Relaxed structures from a DFT study of Cu on Ga's site next to Ga on As's site in GaAs (F-43m)

They can include metastable forms and reference structures, such as a clean host or a free molecule. Learned potentials proposed many of the starting structures, and made any amorphous part.

A periodic cell (As127CuGa128, charge -1, net moment 1 μB), relaxed in HSEsol:
256
Lattice="-11.2598 11.2598 11.2598 11.2598 -11.2598 11.2598 11.2598 11.2598 -11.2598" pbc="T T T"
Ga 11.313 8.505 -8.504
Ga 8.505 11.319 -8.497
As 12.665 7.055 -7.055
As 9.869 9.868 -7.071
As 7.054 12.666 -7.05
As 7.042 7.041 -7.041
Ga 8.462 8.461 -5.656
Ga 5.631 5.631 -5.631
Ga 11.26 5.643 -5.643
Ga 5.642 11.263 -5.641
Ga 8.44 14.077 -5.626
Ga 5.629 16.885 -5.629
As 7.009 4.209 -4.209
As 12.664 4.229 -4.229
As 4.215 7.023 -4.215
As 9.844 7.039 -4.231
As 7.042 9.848 -4.232
As 12.664 9.851 -4.227
As 4.228 12.665 -4.228
As 7.035 15.481 -4.216
Ga 5.582 2.798 -2.798
Ga 11.258 2.818 -2.818
Ga 16.903 2.805 -2.805
Ga 2.815 5.606 -2.793
Ga 8.432 5.626 -2.822
Ga 14.076 5.626 -2.814
Ga 5.631 8.44 -2.822
Ga 11.256 8.442 -2.821
Ga 2.818 11.261 -2.818
Ga 8.445 11.258 -2.821
Ga 5.626 14.076 -2.812
Ga 2.808 16.897 -2.81
As 7.024 1.406 -1.405
As 12.666 1.408 -1.408
As 18.318 1.407 -1.406
As 4.171 4.179 -1.361
As 9.845 4.222 -1.413
As 15.486 4.219 -1.409
As 1.407 7.035 -1.403
As 7.025 7.027 -1.407
As 12.665 7.036 -1.411
As 9.849 9.848 -1.41
As 4.224 9.851 -1.412
As 1.409 12.668 -1.407
As 7.038 12.666 -1.41
As 4.22 15.483 -1.406
Ga 1.397 1.316 -1.315
Ga 5.597 0.005 -0.004
Ga 11.258 -0.002 0.002
Ga 16.911 0.002 -0.001
Ga 8.435 2.813 -0.005
Ga 14.081 2.807 -0.003
Ga 0.003 5.633 0.019
Ga 5.607 5.612 -0.003
Ga 11.257 5.626 -0.006
Ga 2.815 8.445 0
Ga 8.438 8.438 -0.005
Ga 14.07 8.446 -0.002
Ga -0.001 11.263 0.003
Ga 5.628 11.26 -0.004
Ga 11.259 11.257 -0.003
Ga 2.811 14.08 0.003
Ga 0.005 16.907 -0.004
Cu 22.356 -0.149 0.149
Ga 2.702 2.802 0.095
As 1.447 -1.333 1.334
As 7.022 -1.403 1.404
As 12.669 -1.411 1.411
As 18.341 -1.392 1.392
As 4.228 1.421 1.435
As 9.846 1.404 1.403
As 15.49 1.403 1.406
As -1.33 1.452 1.351
As 7.034 4.222 1.407
As 12.665 4.21 1.394
As -1.414 7.044 1.415
As 4.223 7.043 1.411
As 9.85 7.034 1.402
As 1.406 9.853 1.407
As 7.037 9.853 1.403
As -1.411 12.67 1.412
As 4.22 12.667 1.405
As 1.404 15.487 1.409
As -1.391 18.331 1.393
As 4.232 18.284 1.41
As 1.397 4.285 1.487
Ga 5.627 -2.818 2.818
Ga 11.262 -2.821 2.821
Ga 16.921 -2.797 2.797
Ga 2.824 -0.016 2.812
Ga 8.437 -0.003 2.812
Ga 14.082 -0.002 2.814
Ga -0.03 2.836 2.831
Ga 5.638 2.816 2.827
Ga 11.258 2.806 2.808
Ga 16.893 2.815 2.819
Ga -2.82 5.632 2.824
Ga 8.442 5.627 2.81
Ga 14.074 5.612 2.798
Ga -0.003 8.45 2.82
Ga 5.63 8.448 2.813
Ga 11.257 8.44 2.81
Ga -2.822 11.265 2.822
Ga 2.81 11.262 2.814
Ga 8.445 11.256 2.811
Ga -0.003 14.082 2.818
Ga 5.627 14.074 2.813
Ga -2.798 16.916 2.799
Ga 2.816 16.893 2.818
Ga 2.819 5.671 2.855
As 7.041 -4.225 4.225
As 12.67 -4.232 4.233
As 4.232 -1.41 4.236
As 9.852 -1.408 4.221
As 15.494 -1.412 4.217
As 1.408 1.412 4.21
As 7.044 1.404 4.233
As 12.669 1.405 4.22
As 4.224 4.227 4.23
As 9.849 4.21 4.212
As 15.48 4.219 4.221
As -4.227 7.042 4.227
As 7.033 7.034 4.218
As 12.662 7.008 4.195
As 9.846 9.845 4.216
As -1.41 9.859 4.226
As 4.216 9.854 4.219
As -4.235 12.667 4.233
As 1.405 12.671 4.224
As 7.032 12.663 4.216
As -1.415 15.491 4.221
As 4.223 15.48 4.225
As -1.417 4.243 4.25
As 1.403 7.065 4.252
Ga 5.632 -5.633 5.633
Ga 11.264 -5.647 5.648
Ga 2.816 -2.818 5.627
Ga 8.448 -2.816 5.631
Ga 14.084 -2.82 5.63
Ga 0.005 0.004 5.613
Ga 5.635 -0.004 5.637
Ga 11.261 -0.001 5.629
Ga 2.808 2.81 5.623
Ga 8.449 2.812 5.635
Ga 14.074 2.814 5.631
Ga -0.004 5.643 5.646
Ga 5.629 5.629 5.635
Ga 11.256 5.614 5.617
Ga -2.817 8.45 5.633
Ga 8.439 8.436 5.628
Ga 14.079 8.406 5.59
Ga 2.814 8.462 5.648
Ga 11.263 11.241 5.627
Ga -0.003 11.266 5.634
Ga 5.623 11.258 5.625
Ga -2.828 14.083 5.634
Ga 2.816 14.074 5.634
Ga 8.44 14.074 5.619
As 7.042 -7.04 7.041
As 4.223 -4.225 7.04
As 9.858 -4.223 7.04
As 7.044 -1.409 7.044
As 12.672 -1.409 7.034
As -1.406 1.404 7.033
As 4.22 1.407 7.037
As 9.858 1.406 7.042
As 1.408 4.223 7.039
As 7.035 4.217 7.039
As 12.668 4.221 7.037
As -1.411 7.048 7.05
As 4.221 7.039 7.041
As 9.843 7.01 7.017
As 15.484 7.03 7.033
As 7.023 9.847 7.023
As 12.657 9.773 6.976
As -4.225 9.853 7.038
As 9.829 12.644 7.021
As -1.415 12.673 7.038
As 4.226 12.669 7.041
As 12.657 -7.076 7.076
As 1.405 9.866 7.051
Ga 8.44 -5.619 8.446
Ga 5.627 -2.812 8.445
Ga 11.267 -2.816 8.448
Ga 2.811 -0.003 8.44
Ga 8.449 0.001 8.45
Ga 0.001 2.811 8.441
Ga 5.626 2.812 8.444
Ga 11.26 2.82 8.449
Ga -2.811 5.625 8.448
Ga 2.814 5.629 8.446
Ga 8.44 5.627 8.443
Ga -5.622 8.433 8.444
Ga 5.633 8.442 8.445
Ga 11.23 8.429 8.424
Ga 8.446 11.223 8.443
Ga -2.825 11.265 8.447
Ga 11.184 -8.467 8.467
Ga -0.002 8.452 8.454
Ga 2.821 11.263 8.453
As 12.668 7.05 9.848
As -7.032 9.825 9.839
As 9.93 9.909 9.809
As 9.83 -7.02 9.876
As 7.032 -4.215 9.857
As 4.22 -1.405 9.853
As 9.856 -1.407 9.854
As 1.409 1.407 9.852
As 7.038 1.41 9.854
As -1.402 4.218 9.854
As 4.228 4.228 9.855
As 9.854 4.227 9.856
As -4.216 7.027 9.856
As 1.41 7.04 9.855
As 7.054 7.051 9.854
As -1.414 9.857 9.856
As 4.23 9.854 9.857
Ga 8.505 8.498 11.201
Ga 8.446 -8.443 11.296
Ga 5.623 -5.625 11.262
Ga 8.445 -2.811 11.264
Ga 5.628 0.004 11.26
Ga -2.811 2.81 11.259
Ga 2.818 2.818 11.259
Ga 8.445 2.821 11.262
Ga -5.625 5.623 11.264
Ga 0.002 5.631 11.261
Ga 5.642 5.642 11.257
Ga -8.436 8.449 11.276
Ga -2.823 8.449 11.263
Ga 2.822 8.446 11.262
As 7.023 -7.023 12.673
As 4.216 -4.218 12.666
As 1.406 -1.406 12.667
As 7.037 -1.403 12.667
As -1.404 1.406 12.668
As 4.224 1.413 12.669
As -4.216 4.216 12.669
As 1.412 4.226 12.669
As 7.042 4.232 12.672
As -1.408 7.039 12.668
As 4.234 7.043 12.672
Ga 5.63 -2.812 14.072
Ga 2.815 0.001 14.075
Ga 0.007 2.812 14.076
Ga 5.631 2.822 14.08
Ga -2.812 5.63 14.076
Ga 2.824 5.63 14.08
As 4.223 -1.41 15.477
As 1.407 1.403 15.485
As -1.402 4.22 15.483
As 4.215 4.215 15.497
Ga 5.607 0.003 16.908
Ga 2.815 2.793 16.914
As 4.171 1.361 18.341
Ga 2.702 -0.094 19.718

A periodic cell (As127CuGa128, charge -2), relaxed in HSEsol:
256
Lattice="-11.2598 11.2598 11.2598 11.2598 -11.2598 11.2598 11.2598 11.2598 -11.2598" pbc="T T T"
Ga 11.259 8.445 -8.445
As 12.666 7.036 -7.036
As 9.848 9.847 -7.039
As 7.058 12.688 -7.041
Ga 11.258 5.627 -5.627
Ga 8.434 8.439 -5.632
Ga 5.653 11.281 -5.636
Ga 11.258 11.254 -5.637
As 7.014 4.234 -4.234
As 12.665 4.218 -4.217
As 18.296 4.219 -4.219
As 9.846 7.031 -4.221
As 12.665 9.841 -4.232
As 7.036 9.851 -4.221
As 4.225 12.668 -4.219
As 9.851 12.659 -4.231
Ga 5.631 2.814 -2.814
Ga 11.263 2.803 -2.803
Ga 16.889 2.818 -2.818
Ga 8.434 5.619 -2.815
Ga 14.077 5.632 -2.818
Ga 5.607 8.432 -2.837
Ga 11.256 8.439 -2.817
Ga 2.808 11.281 -2.791
Ga 8.442 11.253 -2.817
Ga 5.626 14.074 -2.818
As 7.042 1.402 -1.402
As 12.665 1.394 -1.394
As 18.302 1.411 -1.411
As 4.21 4.234 -1.431
As 9.846 4.211 -1.403
As 15.48 4.226 -1.408
As 7.029 7.037 -1.415
As 12.665 7.034 -1.406
As 9.852 9.848 -1.407
As 4.223 9.851 -1.408
As 1.404 12.688 -1.387
As 7.033 12.662 -1.411
As 4.218 15.483 -1.408
As 1.41 18.299 -1.406
Ga 0.006 0.005 -0.005
Ga 5.662 -0.021 0.021
Ga 16.891 0.006 -0.006
Ga 2.825 2.815 -0.01
Ga 8.465 2.782 0.021
Ga 14.078 2.813 -0.004
Ga 5.629 5.619 -0.01
Ga 11.258 5.621 0.001
Ga 16.878 5.633 0.012
Ga 2.812 8.439 -0.01
Ga 8.439 8.438 -0.005
Ga 14.067 8.446 0.006
Ga 5.627 11.253 -0.002
Ga 11.255 11.261 0
Ga 2.811 14.086 0.012
Ga 8.439 14.073 -0.006
Ga -0.002 16.897 0.006
Ga 11.329 -0.061 0.061
As 1.41 -1.406 1.406
As 7.08 -1.425 1.425
As 18.294 -1.406 1.407
As -1.404 1.407 1.407
As 4.233 1.403 1.402
As 9.869 1.364 1.425
As 15.498 1.426 1.402
As 1.413 4.221 1.402
As 7.041 4.211 1.402
As 12.663 4.214 1.409
As -1.403 7.039 1.403
As 4.223 7.031 1.402
As 9.851 7.034 1.407
As 15.472 7.039 1.419
As 1.405 9.847 1.403
As 7.037 9.848 1.407
As -1.408 12.667 1.412
As 4.213 12.659 1.407
As 1.405 15.492 1.419
As 7.018 15.466 1.402
As -1.412 18.299 1.412
As 12.711 -1.478 1.478
Cu 11.088 -2.644 2.644
Ga 5.654 -2.821 2.821
Ga 16.865 -2.811 2.811
Ga 2.823 0 2.813
Ga 14.092 -0.005 2.789
Ga 19.703 0 2.81
Ga 0.005 2.817 2.812
Ga 5.641 2.803 2.819
Ga 11.265 2.79 2.821
Ga 16.899 2.824 2.81
Ga -2.81 5.637 2.814
Ga 2.818 5.627 2.814
Ga 8.445 5.621 2.813
Ga 14.068 5.623 2.817
Ga -0.001 8.445 2.815
Ga 5.628 8.439 2.812
Ga 11.259 8.445 2.815
Ga -2.82 11.265 2.822
Ga 2.807 11.254 2.814
Ga 8.444 11.261 2.81
Ga -0.003 14.077 2.82
Ga 5.62 14.065 2.81
Ga 2.821 16.896 2.817
Ga 8.506 -0.061 2.885
As 7.059 -4.225 4.225
Ga 12.665 -4.22 4.22
As 18.283 -4.22 4.22
As 4.23 -1.409 4.219
As 15.516 -1.358 4.228
As 1.41 1.406 4.221
As 7.05 1.394 4.221
As 12.669 1.385 4.225
As -1.397 4.232 4.221
As 4.227 4.217 4.221
As 9.853 4.214 4.219
As 15.479 4.219 4.223
As -4.222 7.039 4.226
As 1.408 7.036 4.222
As 7.038 7.034 4.221
As 12.668 7.038 4.224
As 4.212 9.841 4.221
As -1.409 9.853 4.226
As 9.857 9.856 4.22
As 7.016 12.646 4.219
As 1.405 12.666 4.226
As -1.414 15.481 4.228
As 4.226 15.484 4.223
As 9.922 -1.478 4.267
Ga 11.178 -5.546 5.546
Ga 13.99 -2.734 5.546
Ga 5.645 -5.623 5.623
Ga 16.841 -5.616 5.616
Ga 2.821 -2.817 5.624
Ga 8.449 -2.789 5.648
Ga 5.632 0.004 5.634
Ga 11.233 -0.005 5.648
Ga -2.803 2.826 5.627
Ga 2.812 2.818 5.633
Ga 8.441 2.812 5.634
Ga 14.067 2.799 5.623
Ga 0.002 5.636 5.637
Ga 5.626 5.632 5.633
Ga 11.261 5.623 5.624
Ga 16.886 5.627 5.628
Ga -2.815 8.446 5.639
Ga 2.808 8.443 5.637
Ga 8.45 8.446 5.623
Ga 5.618 11.248 5.627
Ga -5.631 11.27 5.641
Ga -0.002 11.259 5.639
Ga -2.826 14.075 5.641
Ga 2.817 14.078 5.628
Ga 8.423 14.051 5.624
As 12.617 -6.99 6.99
As 4.225 -4.223 7.035
As 15.434 -4.173 6.99
As 4.218 1.408 7.036
As -4.223 4.224 7.034
As 1.408 4.225 7.041
As 7.036 4.226 7.036
As 12.667 4.219 7.035
As -7.033 7.039 7.042
As -1.406 7.041 7.046
As 4.22 7.037 7.041
As 9.863 7.039 7.028
As -4.218 9.858 7.049
As 1.403 9.851 7.046
As 7.045 9.853 7.028
As -1.414 12.663 7.049
As 4.221 12.668 7.034
As 9.802 -4.228 7.072
As 7.018 -1.402 7.054
As 12.673 -1.358 7.072
As 9.847 1.426 7.054
Ga 11.272 -8.423 8.423
Ga 14.06 -5.616 8.396
Ga 11.255 -2.811 8.421
Ga 2.811 -0.012 8.434
Ga 8.439 0.006 8.447
Ga -0.005 2.805 8.436
Ga 5.626 2.818 8.445
Ga -2.819 5.626 8.447
Ga 8.456 5.633 8.434
Ga 14.072 5.627 8.442
Ga 5.639 8.449 8.436
Ga 11.265 8.448 8.443
Ga -8.435 11.27 8.444
Ga 2.818 11.263 8.447
Ga 8.451 11.262 8.442
Ga 8.423 -5.624 8.469
Ga 5.62 -2.81 8.455
Ga 11.255 2.824 8.455
Ga 2.808 5.637 8.461
Ga -5.618 8.441 8.457
Ga 0.005 8.439 8.47
Ga -2.795 11.239 8.478
As 12.667 -9.845 9.845
As 12.665 -4.22 9.839
As 9.851 -1.407 9.849
As 1.404 1.387 9.831
As -1.413 4.206 9.834
As 7.058 7.041 9.831
As 4.238 9.857 9.834
As 9.853 -7.038 9.851
As 7.016 -4.219 9.873
As 4.213 -1.407 9.861
As 7.033 1.411 9.858
As 4.225 4.219 9.852
As 9.851 4.231 9.861
As -4.209 7.039 9.866
As 1.409 7.035 9.874
As -1.39 9.835 9.896
As -7.026 9.858 9.857
As 9.856 9.853 9.853
Ga 11.265 -5.628 11.249
Ga 2.808 2.791 11.239
Ga 5.653 5.636 11.239
Ga 8.451 -8.442 11.258
Ga 8.444 -2.81 11.258
Ga 5.627 0.002 11.267
Ga 11.255 0 11.258
Ga 8.442 2.817 11.267
Ga -5.628 5.626 11.256
Ga -0.027 5.612 11.265
Ga -8.436 8.446 11.26
Ga -2.754 8.375 11.321
Ga 8.443 8.449 11.26
Ga 2.833 8.471 11.265
As 1.413 4.188 12.617
As 4.257 7.031 12.617
As 7.045 -7.028 12.667
As 1.405 -1.403 12.672
As 7.037 -1.407 12.672
As -1.409 1.41 12.666
As 4.223 1.408 12.668
As 7.036 4.221 12.668
As -7.03 7.041 12.669
As -1.338 6.993 12.738
Ga -2.811 5.612 14.049
Ga 2.73 5.714 13.994
Ga 5.627 -2.812 14.08
Ga 2.812 0.01 14.081
Ga -0.004 2.839 14.071
Ga 5.607 2.837 14.088
Ga 8.434 5.632 14.081
As 4.174 4.27 15.433
As 4.223 -1.402 15.488
As 1.405 1.421 15.48
As 7.029 1.415 15.483
As -1.458 4.188 15.488
Ga 2.818 -2.814 16.893
Ga 0.006 0.01 16.888
Ga 2.801 2.863 16.876
As 1.413 -1.402 18.299
As -1.407 1.408 18.298
As 4.21 1.431 18.286
